Calculated properties

DFT-r2SCAN run on orthorhombic Hf3Si in Cmcm, NSP calculation finished: E_form = -0.5 eV/atom
DFT-r2SCAN run on orthorhombic Ba4BiFeO8 in Cmmm finished: E_form = -2.3 eV/atom
r2SCAN+rVV10 run on monoclinic LaSe3Sn in P2_1/c finished: E_form = -1.3 eV/atom
DFT-HSE06 run on triclinic IrO9P3 in P-1 finished: E_form = -1.9 eV/atom
DFT-r2SCAN run on monoclinic AsCaI in P2_1/m finished: E_form = -1.4 eV/atom
DFT-r2SCAN run on cubic Al7Hf in Fm-3m finished: E_form = -0.1 eV/atom
DFT-r2SCAN run on cubic GePtTe in P2_13 finished: E_form = -0.5 eV/atom
DFT-HSE06 run on beta-ZnP2 in P21/c finished: E_form = -0.3 eV/atom [experiment: ZnP2 (phase not stated): formation enthalpy = -101.7 kJ/mol (298 K, relative to white phosphorus)]
r2SCAN+rVV10 run on BaLaCuS3 in Pnma finished: E_form = -2.0 eV/atom
DFT-HSE06 run on tetragonal Hg3MgS4 in I-42m finished: E_form = -0.6 eV/atom
DFT-r2SCAN run on orthorhombic CdCsTe3Y in Cmcm finished: E_form = -1.3 eV/atom
r2SCAN+U run on tetragonal Ge2MnO6 in P4_2/mnm finished: E_form = -1.9 eV/atom
r2SCAN+rVV10 run on 3C-CSi finished: E_form = -0.3 eV/atom [experiment: formation enthalpy = -65.3 kJ/mol, or -0.338 eV/atom (β, cubic, 298 K)]
DFT-r2SCAN run on ZrNbAg in P4/nmm finished: E_form = -0.1 eV/atom
DFT-PBEsol run on orthorhombic CoFeSi in Pnma finished: E_form = -0.5 eV/atom
DFT-r2SCAN run on monoclinic AlCa7Ir16O48 in Cm finished: E_form = -1.4 eV/atom
PBE0 run on monoclinic Nb3O9Sc in C2/c finished: E_form = -2.9 eV/atom
DFT-r2SCAN run on orthorhombic CaO3 in Aea2 finished: E_form = -1.5 eV/atom
DFT-r2SCAN run on monoclinic Ca2O6SbSc in P2_1/c finished: E_form = -3.0 eV/atom
DFT-r2SCAN run on monoclinic GaInTe in P2_1/m finished: E_form = -0.2 eV/atom
DFT-r2SCAN run on Ca5(AsO4)3Cl in P63 finished: E_form = -2.6 eV/atom
DFT-r2SCAN run on tetragonal LaScSi in I4/mmm, NSP calculation finished: E_form = -0.7 eV/atom
DFT-r2SCAN run on orthorhombic AlCo3Si5 in Imm2 finished: E_form = -0.4 eV/atom
DFT-r2SCAN run on PbMg15Nb32O96 in C2 finished: E_form = -3.0 eV/atom
DFT-r2SCAN run on Mg2IrSn in P63/mmc finished: E_form = -0.5 eV/atom
r2SCAN+rVV10 run on tetragonal Cd2CuGaTe4 in I-42m finished: E_form = -0.4 eV/atom
DFT-r2SCAN run on ScNi2Si2 in I4/mmm finished: E_form = -0.8 eV/atom
r2SCAN+rVV10 run on orthorhombic BiS6Sc3 in Pnma finished: E_form = -1.7 eV/atom
r2SCAN+rVV10 run on BeGeP2 in I-42d finished: E_form = -0.3 eV/atom
DFT-r2SCAN run on monoclinic Ag2Ga2S3Se in C2 finished: E_form = -0.6 eV/atom
DFT-r2SCAN run on NaCuO in I4/mmm finished: E_form = -1.1 eV/atom
r2SCAN+rVV10 run on orthorhombic ClF2Ho in Pnma finished: E_form = -3.9 eV/atom